Calculated properties

Q: What does HSE06 ΔSCF on r2SCAN+rVV10 geometries give for an O atom (bonded to C; one of 5 alike) of intact adsorbed dicobalt hexacarbonyl tert-butylacetylene on fluorinated (-111) face of monoclinic-phase HfO2 carrying 18.3 fluorine atoms per square nanometer (coverage 0.76 × 10¹⁴ cm⁻²) (remark: not checked against measurements; the surface is metastable, as it has a lower form; a bond of the surface opens; less sure, as electrons probably drifted into a level that the hole pulls down)?
A: The core-level O 1s binding-energy shift (relative to O bonded to C in gaseous CCTBA) is -0.06 eV.

Q: What does HISS give for one F atom replacing one O atom in amorphous Ga-Zn oxide (Ga:Zn atomic ratio 1:2) (remark: a learned potential made the glass; not checked against measurements)?
A: The standard deviation over sites of the Fermi level, counted upwards from the conduction band minimum, at which the ion takes two electrons and parts into a neutral O vacancy and a distant ion (charge +1) is 0.25 eV.

Task: estimate the r²SCAN result for the recoil ejection of O from the surface of rearranged form of fluorinated β-Ga2O3(010), with terminal F and bridging F (O atom held by 3 O-Ga bonds to the surface, 1.75 Å below the outermost atom, recoil direction 50° from the outward normal with random open azimuth, 1.37 nm² cell, 0 K) (remark: not checked against measurements).
Answer: frozen-geometry removal energy E_rem of neutral O 7.98 eV

Task: estimate the HSE result for osmium on the magnesium site in MgO (charge +3, spin 3/2, about Oh symmetry, nucleus: O with 6 Mg at 2.08 to 2.14 Å, 3.6 Å from the atom with the most spin, mean of 8 alike).
Answer: principal component of A(¹⁷O) with the smallest absolute value -0.17 MHz, ¹⁷O HFC principal value Aii (second largest in magnitude) -0.17 MHz, oxygen-17 hyperfine interaction tensor eigenvalue farthest from zero -0.88 MHz and core contribution to the ¹⁷O Fermi contact term 0.14 MHz

Task: estimate the r²SCAN result for germanium diffusing by the vacancy mechanism in RhSi (Pnma, no. 62) (substitutional on the Si site, paired with a Si vacancy, b < a < c setting) (remark: not checked against measurements; activation energies built on it missed their lab check).
Answer: energy barrier for migration parallel to [010] 1.08 eV, upper bound on the barrier to 3D long-range migration, Em 2.03 eV and energy of the highest solute–vacancy exchange transition state above the lowest-energy solute–vacancy pair 1.08 eV

Task: estimate the r²SCAN result for the sodium interstitial in VN (P-6m2, no. 187) (remark: not checked against measurements; a structure wasn't relaxed in its final electronic state).
Answer: Na defect formation energy (reference: elemental bulk Na) 11.39 eV

Q: What does HSE06 on r2SCAN geometries give for cadmium on the gallium sublattice at the Ga-core 90° Shockley partial dislocation in GaAs (F-43m, no. 216) (Burgers vector 1/6⟨112⟩, line along ⟨110⟩, glide plane (111), core structure: glide set, with the double-period reconstruction, one defect per 16.0 Å of line) (remark: the same calculation in r2SCAN missed its lab check in Si; includes the potential of a charged line, which depends on the cell)?
A: The defect–dislocation binding energy at EF = EV + 0.45 eV, positive for attraction is 0.88 eV and the defect–dislocation binding energy at EF = EV + 1.19 eV, positive for attraction is 0.22 eV.

Task: estimate the r²SCAN result for a Ga atom (bonded to 4 O; 3.89 Å from the defect) at an O vacancy with one H 2.6 Å away (charge -1; as H on metal; the missing O was bonded to 3 In; the metals nearest to the vacant site are In at 1.5 Å, In at 2.0 Å, In at 2.3 Å, Ga at 3.1 Å and Zn at 3.2 Å) in amorphous multicomponent oxide with In, Ga and Zn cations in a mole ratio of 2:3:1 (remark: such values missed their lab check; a learned potential made the glass; metals trap two of the electrons, and in HSE06 such forms are almost never as stable as charge +1).
Answer: ⁷¹Ga QCC (C_Q) 7.9 MHz and ηQ 0.60

Task: estimate the r2SCAN-D4//ωB97X-D3(BJ) result for the gas-phase dissociation ScCp2(SiH3) → ScCp(SiH3) + Cp (remark: not checked against measurements).
Answer: energy required to break the bond at T = 0 K 4.41 eV

Task: estimate the PBEsol on rescaled r2SCAN geometries result for a freestanding 0.94 nm (112) film of HfAl3 (I4/mmm, no. 139) (TiAl3-type structure, 4 atomic layers, 300 K, conduction along [1-10]) (remark: not checked against measurements).
Answer: ballistic-limit G/W 4.30 G₀/nm, area-normalized ballistic conductance 0.355 ×10¹⁵ S/m², (G_bal/A)/(G_bal/A)_bulk 0.768 and σ/σ_bulk (same constant τ) 0.385

Task: estimate the PBEsol on HSE06 geometries result for a Si dangling bond (backed by three O) with added Cl (charge 0; 5.0 Å into the amorphous SiO2 from the interface at the Si face (0001) of 4H-SiC; nearest its centre are Cl at 1.0 Å, Si at 1.0 Å and O at 2.1 Å) in a stack of SiO2 on the {0001} faces of 4H-SiC (remark: atoms' shifts narrowly missed their lab check; one small model of the interface).
Answer: initial-state O 1s XPS shift produced by the defect at a single atomic site 3.9 Å from its center 0.08 eV, initial-state Si 2p XPS shift produced by the defect at a single atomic site 3.9 Å from its center 0.00 eV, defect-induced initial-state O 1s binding-energy shift averaged over 2 atoms 4.0 Å from the defect center -0.01 eV, initial-state O 1s XPS shift produced by the defect at a single atomic site 4.2 Å from its center 0.07 eV and initial-state Si 2p XPS shift produced by the defect at a single atomic site 4.4 Å from its center -0.03 eV

Task: estimate the HISS result for O_i near the a-HfO2/a-InGaZnO4 interface (1.1 Å into the amorphous HfO2 from interface 2, bonded to 1 Hf + 1 O + 1 Zn at charge +2, bonded to 3 Hf at charge -2) (remark: one site in one model; shallow levels aren't counted; its depth differs with its charge).
Answer: stable defect charge at EF − EV = 0, with EV that of a-InGaZnO4 2 e and stable defect charge for the Fermi level at the bottom of the conduction band of amorphous InGaZnO4 -2 e

Task: estimate the r2SCAN+rVV10 result for wurtzite MgO with 8 Be on Mg sites in a 16-formula-unit supercell (lowest-energy configuration found, zero stress) (remark: not checked against measurements; the rock-salt cell is probably only metastable; the rock-salt cell is far from its ideal form; the wurtzite cell's phonons weren't tested).
Answer: energy relative to rock salt -143.6 meV per formula unit

Q: What does RPBE//rev-vdW-DF2 give for the reaction Ru(CH2CHCHCH2)(PhEt)* + O* → Ru(CH2CHCHCH)(PhEt)* + OH* on Ru(0001) precovered with 7.5 O per nm² (1.59 nm² cell, PhEt: ethylbenzene) (remark: the barrier may be far too high, as the path may not begin at the reactant's lowest pose; the clean surface's cell may differ in width)?
A: The ΔEa,app (covered − clean), with gas-phase reference states is 1.99 eV.

Q: What does r²SCAN give for Cr at the Σ19 (116)[1-10] symmetric tilt grain boundary in bcc Mo (one solute atom per 0.61 nm²) (remark: this method missed its lab check)?
A: The segregation energy at the most stable site, relative to a substitutional site in bulk Mo (negative = favorable segregation) is -0.95 eV.

Task: estimate the PBEsol ΔSCF on r2SCAN+rVV10 geometries result for a Cl atom (bonded to 3 Pd of the surface) of the adsorbed product of the step WCl5 → WCl4* + Cl* on Pd(111) (clean surface) (coverage 0.95 × 10¹⁴ cm⁻²) (remark: its lab check passed, but had no case like this; the product may have lower forms).
Answer: Cl 2p3/2 binding energy (referenced to the Fermi level, calibrated to one measured line) 198.11 eV

Task: estimate the r2SCAN+rVV10 result for a short-circuited TaN(111)/Hf0.5Zr0.5O2(001)/TaN(111) capacitor with a polar Pca2_1 film and Ta-terminated electrodes (abrupt-interface monodomain model, ordered alloy 8 cation planes thick, TaN (rock salt) epitaxially strained to the film, P vs. cubic fluorite, added N coverage of 1/2 per outermost cation at the upper interface, P toward the lower interface) (remark: not checked against measurements; an electrode reconstructed).
Answer: electric field across the film thickness (negative when opposing the polarisation) 4.5 MV/cm

Task: estimate the DFT-LDA result for polar orthorhombic (Pca21) Hf0.5Zr0.5O2 with Sr on 3.12% of the cation sites, compensating vacancies on 1.56% of the O sites and uncompensated vacancies on 1.56% of the O sites (stress-free, one quasi-random Zr16Hf15SrO62 cell, uniform polarization reversal with the polar and spacer layers swapping roles) (remark: the same calculation in r2SCAN+rVV10 missed its lab check; real films switch at far lower fields).
Answer: intrinsic coercive field from the maximum slope of the switching path, forward 8.5 MV/cm and ideal coercive field from the steepest point of the switching energy profile, backward 7.7 MV/cm

Task: estimate the transition-state theory on r2SCAN+rVV10 result for a single adatom of Cu on Al(111) with one quarter of its top-layer sites taken by Ru (remark: not checked against measurements; the adatom is metastable, as it's lower once it enters or rearranges the surface; a lower route may have been missed; the adatom is partly embedded, or the surface buckles under it; the added element's arrangement is assumed; the prefactor is assumed, and may be tenfold off).
Answer: kex per path, adatom ↔ surface atom (T = 25 °C) 540000 s⁻¹, kex per path, adatom ↔ surface atom (T = 100 °C) 1.3e+07 s⁻¹, kex per path, adatom ↔ surface atom (T = 250 °C) 5.2e+08 s⁻¹ and kex per path, adatom ↔ surface atom (T = 400 °C) 4e+09 s⁻¹

Q: What does r2SCAN ΔSCF on HSE06 geometries give for an added N atom (bonded to 1 Ga at 1.78 Å, 2 Al at 1.83 to 1.95 Å and 1 In at 2.34 Å; 0.2 Å into the amorphous Al2O3 from the interface) at an O vacancy with 2 N in place of 2 O beside it (charge 0; 0.6 Å into the amorphous InGaZnO4 from the interface) in a stack of amorphous Al2O3 film on amorphous InGaZnO4 (remark: atoms' shifts narrowly missed their lab check; one small model of the interface; includes a wider rearrangement of the stack)?
A: The core-level N 1s binding energy (on a scale that puts the mean O 1s line of the amorphous Al2O3 at 531 eV, calibrated to one measured line of each element) is 396.42 eV.

Q: What does r2SCAN + Kubo-Greenwood on PBEsol geometries give for random substitution of tungsten by magnesium in W (Im-3m, no. 229) (N_defects/N_sites = 6.0/100, static ions, directional average) (remark: spin-orbit coupling, which is left out, would probably raise it)?
A: The residual electrical resistivity is 46.5 uOhm cm and the specific residual resistivity of the defects ρ0/c is 7.8 μΩ cm per % of sites.

Q: What does G0W0@ωB97X-D3(BJ)//ωB97X-D3(BJ) give for gaseous PFBr2 (name: dibromofluorophosphine)?
A: The binding energy of occupied level 1, counted from the highest, with levels of like energy grouped is 10.4 eV, the binding energy of occupied level 2, counted from the highest, with levels of like energy grouped is 10.9 eV, the binding energy of occupied level 3, counted from the highest, with levels of like energy grouped is 11.3 eV, the binding energy of occupied level 4, counted from the highest, with levels of like energy grouped is 11.9 eV, the binding energy of occupied level 5, counted from the highest, with levels of like energy grouped is 12.7 eV and the binding energy of occupied level 6, counted from the highest, with levels of like energy grouped is 13.6 eV.

Task: estimate the HSE06 on r2SCAN geometries result for an O atom (bonded to 4 In; 2.46 Å from the defect) at interstitial H (charge -1; as H on metal; nearest metals In at 1.8 Å, In at 2.3 Å, In at 2.5 Å, In at 3.1 Å and In at 3.1 Å) in amorphous In-Zn oxide (In:Zn = 5:1) (remark: such values missed their lab check; a learned potential made the glass; usually not the lowest form at this charge; includes a lasting rearrangement of the glass).
Answer: oxygen-17 quadrupolar coupling C_Q 4.24 MHz

Q: What does HSE06 on r2SCAN+rVV10 geometries give for polar orthorhombic (Pca21) Hf0.5Zr0.5O2 with N on 3.12% of the anion sites and compensating vacancies on 1.56% of the O sites ((111) film at +2% biaxial strain, one quasi-random Hf16Zr16O61N2 cell, uniform polarization reversal with oxygen crossing the cation planes, through Pbcm) (remark: not checked against measurements)?
A: The polarization switching barrier is 204.2 meV per formula unit.

Q: What does LAK on r2SCAN geometries give for an O atom (bonded to 2 In and 2 Zn at 1.99 to 2.14 Å) in amorphous multicomponent oxide with In, Ga and Zn cations in a mole ratio of 3:1:1 (non-defective cell, melt-quench realization 7) (remark: such values missed their lab check; a learned potential made the glass; the sign means little, as η is near 1)?
A: The oxygen-17 quadrupolar coupling C_Q is 2.35 MHz.

Task: estimate the HSE06 on r2SCAN geometries result for an O atom (bonded to 1 In, 1 Ga and 1 Zn; 3.88 Å from the defect) at interstitial H (charge -1; as H on metal; nearest metals In at 1.9 Å, In at 2.0 Å, Zn at 2.3 Å, Zn at 2.8 Å and In at 3.2 Å) in amorphous In-Ga-Zn oxide (In:Ga:Zn = 3:1:2) (remark: such values missed their lab check; a learned potential made the glass; usually not the lowest form at this charge).
Answer: oxygen-17 quadrupolar coupling C_Q 4.49 MHz

Task: estimate the r²SCAN result for migration of the iridium interstitial in Ti (P63/mmc, no. 194) (remark: not checked against measurements).
Answer: transition-state solution energy of Ir, highest saddle, vs. elemental bulk Ir 0.50 eV

Task: estimate the ωB97M-V//ωB97X-D3(BJ) result for the product complex for the gas-phase ligand-exchange reaction BBr2CH3 + Al(CH3)3 → BBr(CH3)2 + Al(CH3)2Br (calculated as a singlet) (remark: not checked against measurements).
Answer: enthalpy minus the summed enthalpies of the isolated reactants, all at 298 K -164.6 kJ/mol

Task: estimate the HSE06 ΔSCF on r2SCAN+rVV10 geometries result for a Cl atom (bonded to Hf, and to Ga of the surface) of intact adsorbed HfCl4 on bare, unpassivated (110) In0.5Ga0.5As (coverage 0.69 × 10¹⁴ cm⁻²) (remark: its lab check passed, but had no case like this; the alloy is an ordered stand-in).
Answer: EB(Cl 2p3/2) (adsorbate-free surface E_vac = 0, calibrated to one experimental line) 203.78 eV

Task: estimate the r2SCAN+rVV10 result for the band of the wag of PH2 bonded to Si (one mode per cell) at the reacting site after the step PH3(g) → PH2* + H* (at the two atoms of one dimer (bare Si and bare Si)) on clean Si0.25Ge0.75(001) (2 × 1) (2.5 nm² per periodic cell) (remark: the product may have lower forms).
Answer: harmonic vibrational wavenumber ν̃ 635 cm-1

Task: estimate the HSE result for interstitial N in monoclinic ZrO2 (P21/c) (net spin 0 μB at charge +5 and 1 μB at charge +4, in a metastable form at charge +5) (remark: one charge is never the lowest (negative U); an unsure charge correction; the host itself traps this carrier about as well).
Answer: (5+/4+) defect level above the top of the valence band 0.44 eV and (5+/4+) defect level below the bottom of the conduction band 4.85 eV

Task: estimate the r2SCAN on HSE06 geometries result for Ge on Ga's site next to Mn on Ga's site in wurtzite GaN (P63mc) (charge 0, spin 5/2, about C1 symmetry, nucleus: Ga with 4 N at 1.90 to 1.96 Å, 3.18 Å from the atom with the most spin).
Answer: e²qQ/h for ⁶⁹Ga -11.7 MHz and spin density integrated over the atom's Voronoi cell 0.012 electrons